KLaTi2O6 (I-42m, No. 121) by r²SCAN+rVV10 → magnetic moment 0.00 μB/atom
U3Si2B4 (Cmmm, No. 65) by r2SCAN meta-GGA → magnetic moment 0.00 μB/atom
europium(II) phosphate (P-3m1, No. 164) by r2SCAN meta-GGA → magnetic moment 1.62 μB/atom
KNiAsO4 (R-3, No. 148) by r2SCAN meta-GGA → magnetic moment 0.00 μB/atom
Cs2RbCoF6 (Fm-3m, No. 225) by r2SCAN meta-GGA → magnetic moment 0.00 μB/atom
GdMo2BeB5 (P6_3/mmc, No. 194) by r2SCAN meta-GGA → magnetic moment 0.00 μB/atom
Sr2BN2I (P6_3/mmc, No. 194) by r²SCAN+rVV10 → magnetic moment 0.00 μB/atom
triiron phosphide (I-4, No. 82) by r2SCAN meta-GGA → magnetic moment 1.74 μB/atom [experiment: saturation moment per atom 1.38 μB]
Sc2Rh5CuB2 (P4/mmm) by r2SCAN meta-GGA → magnetic moment 0.00 μB/atom
YIrGa2 (P6_3/mmc, No. 194) by r2SCAN meta-GGA → magnetic moment 0.00 μB/atom
CaPt4Pb2 (I4/mcm, No. 140) by r2SCAN meta-GGA → magnetic moment 0.00 μB/atom
FeNbSe2 (P3m1, No. 156) by r²SCAN+rVV10 → magnetic moment 0.00 μB/atom